Simulation summary

1. hydroxylated m-HfO2(-111) surface (OH coverage: 2.3 nm⁻² terminal, 2.3 nm⁻² bridging), band of the rock of CH3 bonded to Si (mixed with the antisymmetric Si-C stretch of CH3 bonded to Si; the 3rd highest in wavenumber of 3 such; 3 modes per cell) at the reacting site after the step O-H* + SiMe3(NMe2) → O-SiMe3* + HNMe2, 1.3 nm² surface cell: PBEsol (remark: not checked against measurements; the product may have lower forms) IR intensity per cell from the dynamic dipole normal to the surface 0.5 km/mol